{"formula": "Sc2Ru5P3", "sg": "Cmc21", "xc": "r2SCAN", "states at the Fermi level [per eV per atom]": 0.42}
{"formula": "ZrTa₂Ga₄", "sg": "I4/mmm", "xc": "r2SCAN", "remark": "metallic, and in good metals electrons carry most of the heat", "electronic thermal conductivity by Wiedemann Franz at 300 K [W/(m K)]": 19, "bulk over shear modulus": 1.69, "longitudinal sound speed [km/s]": 5.15, "transverse sound speed [km/s]": 2.96, "mean sound speed [km/s]": 3.29, "Debye temperature [K]": 381, "minimum lattice thermal conductivity [W/(m K)]": 0.93}
{"formula": "C14H17NO3", "sg": "P-1", "xc": "r2SCAN+rVV10", "electrons per atom (filled shells, N 2p)": 3.7, "band centre from the valence band top (filled shells, N 2p) [eV]": -5.94}
{"formula": "CaCrCoP2", "sg": "I-4m2", "xc": "r2SCAN", "field gradient Vzz (Ca) [×10²¹ V/m²]": -1.11, "field gradient's asymmetry (Ca)": 0.00, "quadrupole coupling size (Ca) [MHz]": 1.09, "highest NQR line (Ca) [MHz]": 0.234, "field gradient Vzz (Cr) [×10²¹ V/m²]": 1.87, "field gradient's asymmetry (Cr)": 0.00}
{"formula": "Hf₂PdSi₂", "sg": "C2/m", "xc": "r2SCAN", "shear modulus [GPa]": 86.3, "Young's modulus [GPa]": 222, "Poisson ratio": 0.28, "density [g/cm³]": 10.4, "hydrostatic bulk modulus [GPa]": 172, "universal anisotropy index": 0.55}
{"formula": "CoPd₆Ag", "sg": "P4/mmm", "xc": "r2SCAN", "elastic constant (C11) [GPa]": 197, "elastic constant (C12) [GPa]": 155, "elastic constant (C13) [GPa]": 146, "elastic constant (C33) [GPa]": 205, "elastic constant (C44) [GPa]": 68.2, "elastic constant (C66) [GPa]": 79.3}
{"formula": "LaScGe", "sg": "I4/mmm", "xc": "r2SCAN", "magnetisation [T]": 0.15, "spin polarisation at Fermi level [%]": 61}
{"formula": "Er₂AlSi₂", "sg": "Immm", "xc": "r2SCAN", "states at the Fermi level per eV per atom of its element (Er 5d)": 0.70, "states at the Fermi level per eV per atom of its element (Al 3p)": 0.15, "states at the Fermi level per eV per atom of its element (Si 3p)": 0.20}
{"formula": "CaScPd₂", "sg": "P4/mmm", "xc": "r2SCAN", "interband ε2 (0.5 eV)": 41, "interband ε2 (0.75 eV)": 32, "interband ε2 (1 eV)": 31, "interband ε2 (1.25 eV)": 24, "interband ε2 (1.5 eV)": 12, "interband ε2 (2 eV)": 6.2}
{"formula": "BaAsSe2", "sg": "C2", "xc": "r2SCAN+rVV10", "quadrupole coupling size (As) [MHz]": 139, "highest NQR line (As) [MHz]": 71.7}
{"formula": "Y2Zr3Si4", "sg": "P21/c", "xc": "r2SCAN", "electrons per atom (filled shells, Y 4d)": 2.2, "band centre from the Fermi level (filled shells, Y 4d) [eV]": -2.06, "electrons per atom (filled shells, Zr 4d)": 3.1, "band centre from the Fermi level (filled shells, Zr 4d) [eV]": -1.76, "electrons per atom (filled shells, Si 3p)": 3.0, "band centre from the Fermi level (filled shells, Si 3p) [eV]": -2.61}
{"formula": "YAu₂ZnGa", "sg": "I4̄m2", "xc": "r2SCAN", "field gradient Vzz (Ga) [×10²¹ V/m²]": -4.27, "field gradient's asymmetry (Ga)": 0.00, "quadrupole coupling size (Ga) [MHz]": 17.7, "highest NQR line (Ga) [MHz]": 8.83}
{"formula": "Ru6ZnGa5", "sg": "Cmmm", "xc": "r2SCAN", "electrons per atom (filled shells, Ga 4p)": 2.1, "band centre from the Fermi level (filled shells, Ga 4p) [eV]": -3.93}
{"formula": "Na₂Ce₂NpS₆", "sg": "C2/m", "xc": "r2SCAN+rVV10", "electron density of states mass [m_e]": 15, "effective density of conduction states at 300 K [per cm³]": 1.5e+21, "distance to the next conduction band of its spin [eV]": 0.00, "distance to the conduction bottom of the other spin [eV]": 0.70, "hole mass [m_e]": 23, "hole density of states mass [m_e]": 11}
{"formula": "AlSiPS", "sg": "P3m1", "xc": "r2SCAN+rVV10", "theoretical least direct gap [eV]": 2.27}
{"formula": "ThMn₄Al₈", "sg": "I4/mmm", "xc": "r2SCAN", "electrons per atom (filled shells, Th 6d)": 3.2, "band centre from the Fermi level (filled shells, Th 6d) [eV]": -2.83, "electrons per atom (filled shells, Th 5f)": 0.5, "band centre from the Fermi level (filled shells, Th 5f) [eV]": -1.57, "electrons per atom (filled shells, Mn 3d)": 5.8, "band centre from the Fermi level (filled shells, Mn 3d) [eV]": -2.59}